Al8N4AsP3 in Cm
functional: r2SCAN
energy of mixing from Al2NP and Al2NAs in the Pmn21 structure: 2.373 meV/atom